DFT results

Within r2SCAN+rVV10//rev-vdW-DF2, MoO2Br2 adsorbed on Mo(110) (remark: the same calculation in rev-vdW-DF2 missed its lab check on binding energies) is found to have a Gibbs adsorption energy within the harmonic approximation at 200 °C and 10 Pa of -4.62 eV, a Gibbs adsorption energy within the harmonic approximation at 300 °C and 10 Pa of -4.33 eV and a Gibbs adsorption energy within the harmonic approximation at 400 °C and 10 Pa of -4.04 eV.

IrF3 adsorbed on Ir(111) was studied in RPBE//rev-vdW-DF2 (remark: the same calculation in rev-vdW-DF2 missed its lab check on binding energies), where its Gibbs adsorption energy within the harmonic approximation at 200 °C and 10 Pa equals -1.54 eV, its Gibbs adsorption energy within the harmonic approximation at 300 °C and 10 Pa equals -1.25 eV and its Gibbs adsorption energy within the harmonic approximation at 400 °C and 10 Pa equals -0.96 eV.

SiI3OCH(CH3)2 on the Si-terminated C49-TiSi2(021) surface (a < c < b) was studied in rev-vdW-DF2 (remark: this method missed its lab check on binding energies), where its Gibbs adsorption energy within the harmonic approximation at 200 °C and 10 Pa equals 0.61 eV, its Gibbs adsorption energy within the harmonic approximation at 300 °C and 10 Pa equals 0.89 eV and its Gibbs adsorption energy within the harmonic approximation at 400 °C and 10 Pa equals 1.17 eV.

N2 on Si-terminated tetragonal WSi2(112) was studied in rev-vdW-DF2 (remark: this method missed its lab check on binding energies), where its Gibbs adsorption energy within the harmonic approximation at 200 °C and 10 Pa equals 0.74 eV, its Gibbs adsorption energy within the harmonic approximation at 300 °C and 10 Pa equals 0.91 eV and its Gibbs adsorption energy within the harmonic approximation at 400 °C and 10 Pa equals 1.08 eV.

Within rev-vdW-DF2, the AlH2(hfac) species adsorbed on a (0001)-oriented ruthenium surface (hfac: hexafluoroacetylacetonate) (remark: this method missed its lab check on binding energies; some starts fell apart, so it may be short-lived) is found to have a Gibbs adsorption energy within the harmonic approximation at 200 °C and 10 Pa of -2.32 eV, a Gibbs adsorption energy within the harmonic approximation at 300 °C and 10 Pa of -2.01 eV and a Gibbs adsorption energy within the harmonic approximation at 400 °C and 10 Pa of -1.70 eV.

Within rev-vdW-DF2, HCN on Co(0001) (remark: this method missed its lab check on binding energies) is found to have a Gibbs adsorption energy within the harmonic approximation at 200 °C and 10 Pa of -0.68 eV, a Gibbs adsorption energy within the harmonic approximation at 300 °C and 10 Pa of -0.43 eV and a Gibbs adsorption energy within the harmonic approximation at 400 °C and 10 Pa of -0.18 eV.

NH3 on Ni(111) was studied in RPBE//rev-vdW-DF2 (remark: the same calculation in rev-vdW-DF2 missed its lab check on binding energies), where its Gibbs adsorption energy within the harmonic approximation at 200 °C and 10 Pa equals 0.64 eV, its Gibbs adsorption energy within the harmonic approximation at 300 °C and 10 Pa equals 0.86 eV and its Gibbs adsorption energy within the harmonic approximation at 400 °C and 10 Pa equals 1.07 eV.

cyclo-CH2CH2CH2CHCH_ads at the Al/Ni-terminated NiAl(110) surface was studied in r2SCAN+rVV10//rev-vdW-DF2 (remark: the same calculation in rev-vdW-DF2 missed its lab check on binding energies), where its Gibbs adsorption energy within the harmonic approximation at 200 °C and 10 Pa equals 0.61 eV, its Gibbs adsorption energy within the harmonic approximation at 300 °C and 10 Pa equals 0.85 eV and its Gibbs adsorption energy within the harmonic approximation at 400 °C and 10 Pa equals 1.08 eV.

Within rev-vdW-DF2, Al(N(CH3)2)2(acac) adsorbed on Al-terminated RuAl(100) (acac: acetylacetonate) (remark: this method missed its lab check on binding energies) is found to have a Gibbs adsorption energy within the harmonic approximation at 200 °C and 10 Pa of -1.66 eV, a Gibbs adsorption energy within the harmonic approximation at 300 °C and 10 Pa of -1.30 eV and a Gibbs adsorption energy within the harmonic approximation at 400 °C and 10 Pa of -0.94 eV.

HF on the Ni/Si-terminated (111) surface of NiSi was studied in optB88-vdW//rev-vdW-DF2 (remark: the same calculation in rev-vdW-DF2 missed its lab check on binding energies), where its Gibbs adsorption energy within the harmonic approximation at 200 °C and 10 Pa equals 0.68 eV, its Gibbs adsorption energy within the harmonic approximation at 300 °C and 10 Pa equals 0.86 eV and its Gibbs adsorption energy within the harmonic approximation at 400 °C and 10 Pa equals 1.05 eV.

CH2CNH adsorbed on Rh(111) was studied in rev-vdW-DF2 (remark: this method missed its lab check on binding energies), where its Gibbs adsorption energy within the harmonic approximation at 200 °C and 10 Pa equals -0.97 eV, its Gibbs adsorption energy within the harmonic approximation at 300 °C and 10 Pa equals -0.68 eV and its Gibbs adsorption energy within the harmonic approximation at 400 °C and 10 Pa equals -0.40 eV.

Within r2SCAN+rVV10//rev-vdW-DF2, SiClF3 adsorbed on RhSi(011) (MnP type, b < a < c setting) with Si termination (remark: the same calculation in rev-vdW-DF2 missed its lab check on binding energies) is found to have a Gibbs adsorption energy within the harmonic approximation at 200 °C and 10 Pa of 0.78 eV, a Gibbs adsorption energy within the harmonic approximation at 300 °C and 10 Pa of 1.01 eV and a Gibbs adsorption energy within the harmonic approximation at 400 °C and 10 Pa of 1.23 eV.